DFT results

Formula & Symmetry & Case & Method & Remark & Result & measured \\
\hline
In4NPAs2 & Cm & (010) surface, 8.3 Å film & PBE & - & mean distance to the closest neighbouring atom 2.377 Å; slab thickness d between the centres of the outermost atoms 7.194 Å; shortest interatomic distance d$_{min}$ 2.106 Å & - \\
N3 Sc2 Y1(010) slab & Immm, #71 & 9.3 Å film & PBEsol & - & surface formation energy 1.19 J/m2 & - \\
B1 In1 N1 P1(11-20) slab & P3m1, #156 & 10.1 Å film & r2SCAN & - & E$_{vac}$ − E$_{CBM}$ 4.14 eV & - \\
Se10 Sn3 Ti1 Zr1 & Cm, #8 & - & r²SCAN+D3(BJ) & - & average distance from Zr to its 6 nearest neighbors 2.703 Å; average distance from Ti to its 6 nearest neighbors 2.595 Å & - \\
Ag2PdSn & Pmmn & - & PET-OMAD-S (machine-learned potential) & - & frequency of the lowest Γ-point optical mode (negative values denote imaginary frequencies) 54.72 cm-1 & - \\
cubic PdSe$_{2}$(100) slab & - & 12.4 Å film & PW91 & doubtful: it includes the strain energy of another functional's geometry & surface formation energy 0.23 J/m2 & - \\
Mo1 Nb2 Re1 S8 & Pmm2, #25 & neutral V$_\text{Nb}$ center (site 2 of 2), 24-atom cell, from the pure elements & r²SCAN+rVV10 & doubtful: it includes the strain energy of another functional's geometry & formation energy E$_{f}$ 7.88 eV & - \\
Mo1 Si4 W1(010) slab & Cmmm, #65 & 7.9 Å film & PBE & - & work function 4.43 eV & - \\
Ge1 Pt2 Si1 & P2$_{1}$/m, #11 & - & PBEsol & doubtful: it includes the strain energy of another functional's geometry & formation energy from the elements -0.61 eV per atom & - \\
Bi4 S3 Te3 & C2/m, #12 & isolated sheet, 1 layer & PBE+D3(BJ) & - & mean distance to the closest neighbouring atom 2.852 Å; height difference Δz between the highest and lowest atoms 7.854 Å; a-axis length 4.164 Å; cell length b 7.124 Å & - \\
Cd1 Mg2 Se6 Zn3 & P31m, #157 & - & LDA & - & harmonic average of the effective mass of holes over crystal directions 0.310 m₀; Voigt–Reuss–Hill shear modulus 20.74 GPa; E$_{VRH}$ 55.81 GPa; highest Gamma-point phonon wavenumber of the calculated cell 308.1 cm-1; energy of mixing ΔE$_{mix}$ (reference states: MgZnSe$_{2}$ and CdZnSe$_{2}$, both in space group P3m1) -0.746 meV per atom & - \\
Zr2Al & I4/mcm & (101) surface, 12.7 Å film & PBE & - & electronic density of states near the Fermi level (within about 0.2 eV) 1.153 states/eV per atom & - \\
Se1 Te1 V1 & P-6m2, #187 & neutral Te$_\text{Se}$ center, 24-atom cell, from the pure elements & PET-OMat-S (machine-learned potential) & doubtful: it includes the strain energy of another functional's geometry & formation energy E$_{f}$ 0.71 eV & - \\
4H-ZnS & P6$_{3}$mc, #186 & Se$_\text{S}$ center (site 2 of 2), 1 in 16 & HSE06@PBE & - & calculated largest spacing between adjacent energy levels near the Fermi level 3.323 eV; calculated ε(lowest unoccupied) − ε(highest occupied) 3.323 eV & undoped ZnS (4H, P63mc): band gap 3.85 eV \\
tetradymite-type Bi$_{2}$Se$_{2}$Te & - & As$_\text{Se}$ center, 7.14% As & PBE+D3(BJ) & - & a-axis length 4.216 Å; lattice constant c 28.85 Å; doped-site bond distance d$_{avg}$, averaged over the 3 nearest neighbours 2.850 Å; relative change in volume per atom -0.609 % & - \\
Pb4 S1 Te3 & Pm-3m, #221 & - & MACE-MPA-0 (machine-learned potential) & - & average volume per atom 33.7 Å³/atom & - \\